Computed values

Task: estimate the DFT-PBEsol result for Ge-site Sb (Sb_{Ge}) in monoclinic ZrSrGe2O7 in C2, #5 (substitution level 1/6).
Answer: total spin magnetic moment of the cell 1 μB and max. atomic spin moment ms 0.178 μB

Task: estimate the mTASK result for Al-site Mg (Mg_{Al}) in monoclinic VAlO4 in P2/c, #13 (substitution level 1/4).
Answer: theoretical occupied-unoccupied gap 1.165 eV

Task: estimate the PET-OMAD-S (machine-learned potential) result for monoclinic Ga3AlIn2P4As2 in C2, #5.
Answer: formation energy -0.32 eV per atom

Task: estimate the AM05 result for a neutral vacant O site (Va_{O}) (next to 1 Ni and 2 Pt) in a sheet of NiPt3O8 (supercell size: 36 atoms) (remark: doubtful: the cell isn't fully relaxed).
Answer: E_vac − E_CBM 6.65 eV

Task: estimate the DFT-HSE06 result for a (110)-oriented tetragonal AlRhRuNb surface in P4mm, #99 (6.3 Å slab) (remark: doubtful: it includes the strain energy of another functional's geometry).
Answer: surface formation energy 2.20 J m-2

Q: What does HSE06+D3 give for monoclinic InLuI6 in C2, #5?
A: The mean atomic volume is 42.5 Å³ per atom.

Q: What does DFT-HSE06 give for a (100) film of Ag4In5 (about 10 Å thick) (remark: doubtful)?
A: The work function φ is 4.13 eV.

Task: estimate the DFT-HSE06 result for a (010)-oriented orthorhombic In2Pt3Sb surface in Cmcm, #63 (3.5 Å slab) (remark: doubtful).
Answer: work function φ 4.22 eV

Q: What does AM05 give for Sn-site Pb (Pb_{Sn}) in tetragonal BiSn2Pd9 in P4/mmm, #123 (substitution level 1/4) (remark: doubtful: it includes the strain energy of another functional's geometry)?
A: The energy of substitution is 0.99 eV.

Q: What does PBEsol+DMFT give for a neutral vacant Al site (Va_{Al}) (14-fold site) in orthorhombic Al6Cu3Ni2Co in Cmmm, #65 (supercell size: 24 atoms)?
A: The maximum long-time d-shell magnetic moment in the paramagnetic phase is 0.266 μB and the instantaneous d-shell moment (maximum over sites) is 1.350 μB.

Q: What does HISS give for a neutral Sn vacancy in TlSnCl3 in R-3 (30-atom cell)?
A: The theoretical largest energy gap near the Fermi level is 3.127 eV and the theoretical occupied-unoccupied gap is 3.127 eV.

Task: estimate the r2SCAN+rVV10 result for a neutral vacant Sr site (Va_{Sr}) in cubic In5Sr in F-43m, #216 (supercell size: 24 atoms) (remark: doubtful).
Answer: electronic DOS in a window of about ±0.4 eV centered on the Fermi energy 0.466 states/eV per atom

Task: estimate the DFT-HSE06 result for a neutral Ca-on-Sn antisite defect (Ca_{Sn}) in trigonal SnInPd4Ca2 in P-3m1, #164 (supercell size: 32 atoms, reference: pure elements) (remark: doubtful: it includes the strain energy of another functional's geometry).
Answer: E_form 0.88 eV

Q: What does DFT-HSE06 give for Sr2Rh4InAs3 in C222?
A: The electronic DOS in a window of about ±0.4 eV centered on the Fermi energy is 0.407 states/eV per atom.

Task: estimate the DFT (LDA) result for a neutral Hg vacancy (site 4 of 4) in MgHg4SeTe4 in Imm2 (30-atom cell, from the pure elements) (remark: doubtful: it includes the strain energy of another functional's geometry).
Answer: E_form 2.64 eV

Q: What does RS-DDH give for a neutral Cl vacancy (4-fold site) in KMgCl3 in P4/mbm (40-atom cell)?
A: The theoretical largest energy gap near the Fermi level is 4.458 eV, the theoretical occupied-unoccupied gap is 2.552 eV, the total spin magnetic moment of the cell is 1 μB and the max. atomic spin moment ms is 0.060 μB.

Task: estimate the DFT (LDA) result for Mn2CoZn in F-43m (remark: doubtful: it includes the strain energy of another functional's geometry).
Answer: formation energy 0.16 eV per atom

Task: estimate the DFT-r2SCAN result for CoRh3As4P4 in P1.
Answer: mean atomic volume 15.8 Å³ per atom

Q: What does DFT-PBEsol give for a (110)-oriented monoclinic BiCa2F surface in P21/c, #14 (10.6 Å slab)?
A: The E_vac − E_CBM is 3.08 eV.

Task: estimate the optB86b-vdW result for CaPbAg2Bi2 in Cm (remark: doubtful: it includes the strain energy of another functional's geometry).
Answer: mixing enthalpy with respect to P63mc CaAgBi and P63mc PbAgBi 8.158 meV/atom

Task: estimate the DFT-PBEsol result for a (110) slab of Zn2PdNb (thickness ≈ 8 Å, indices referred to the ordered cell, W substituted for the outermost Nb).
Answer: work function φ 4.63 eV

Task: estimate the DFT-HSE06 result for neutral interstitial C (C_{i}) in tetragonal Ag4Y3Ca in P4/mmm, #123 (supercell size: 32 atoms).
Answer: electronic DOS in a window of about ±0.4 eV centered on the Fermi energy 0.554 states/eV per atom

Task: estimate the DFT-PBEsol result for a (100) slab of GaCo3 (thickness ~7 Å, In replacing the outermost Ga atoms).
Answer: work function φ 4.66 eV

Q: What does DFT (LDA) give for MoIrSi in Pnma?
A: The electronic DOS in a window of about ±0.4 eV centered on the Fermi energy is 0.708 states/eV per atom.